Calculated properties

| formula | system | theory | remark | result |
|---|---|---|---|---|
| a-GaZnO (Ga:Zn = 5:1) | O atom (bonded to 2 Ga and 1 Zn; 3.32 Å from the defect) (the lower in coupling of 2 such) at an O vacancy holding one H (charge -1; as H on metal; the missing O was bonded to 3 Ga; nearest metals Ga at 1.3 Å, Ga at 2.0 Å, Ga at 2.4 Å, Ga at 3.0 Å and Ga at 3.5 Å) | HSE06 on r²SCAN geometries | such values missed their lab check; a learned potential made the glass; metals trap two of the electrons, and in HSE06 such forms are almost never as stable as charge +1 | ¹⁷O QCC (C_Q) 4.67 MHz |
| amorphous InGaZnO4 (a-InGaZnO4) | O atom (bonded to 2 Ga and 1 Zn; 3.50 Å from the defect) at an O vacancy holding one H (charge +1; as H on metal; the missing O was bonded to 2 In, 1 Ga and 1 Zn; nearest metals Ga at 1.7 Å, In at 2.4 Å, Zn at 2.6 Å, In at 2.8 Å and Zn at 3.2 Å) | r²SCAN | such values missed their lab check; a learned potential made the glass | ¹⁷O QCC (C_Q) 5.23 MHz; quadrupolar asymmetry 0.56 |
| a-In–Ga–Zn–O with cation ratio In:Ga:Zn = 2:2:1 | O atom (bonded to 3 Ga at 1.89 to 1.94 Å), non-defective cell, melt-quench realization 4 | HSE06 on r²SCAN geometries | such values missed their lab check; a learned potential made the glass | ¹⁷O QCC (C_Q) 5.71 MHz |
| a-In–Ga–Zn–O with cation ratio In:Ga:Zn = 2:1:1 | O atom (bonded to 3 In and 1 Zn; 3.24 Å from the defect) at interstitial H (charge -1; as a hydroxyl; nearest metals Ga at 2.4 Å, In at 2.5 Å, In at 2.6 Å, Zn at 2.7 Å and In at 3.0 Å) | LAK on r²SCAN geometries | such values missed their lab check; a learned potential made the glass; it may ionize in a larger cell; metals trap two of the electrons, and in HSE06 such forms are almost never as stable as charge +1 | ¹⁷O QCC (C_Q) 1.93 MHz |
| amorphous In-Ga-Zn oxide (In:Ga:Zn = 4:2:3) | O atom (bonded to 2 In and 2 Zn; 3.20 Å from the defect) at an O vacancy (charge +2; the missing O was bonded to 2 In and 2 Zn; nearest metals In at 2.2 Å, Zn at 2.3 Å, Zn at 2.4 Å, In at 2.5 Å and In at 3.4 Å) | r²SCAN | such values missed their lab check; a learned potential made the glass | ¹⁷O QCC (C_Q) 2.77 MHz; quadrupolar asymmetry 0.58 |
| a-In–Ga–Zn–O with cation ratio In:Ga:Zn = 5:1:3 | O atom (bonded to 3 In at 2.07 to 2.12 Å), non-defective cell, melt-quench realization 3 | LAK on r²SCAN geometries | such values missed their lab check; a learned potential made the glass | ¹⁷O QCC (C_Q) 4.38 MHz |